{"compound": "ordered HgS0.6Se0.4", "space_group": "R3m", "system": "(0001)-plane biaxial strain: +2%", "method": "PBEsol", "ε_⊥ (normal to the (0001) plane) [%]": -1.774}
{"compound": "Ti2MgP2Cl2", "space_group": "Cm", "method": "PET-OMat-S (machine-learned potential)", "compression modulus [GPa]": 41}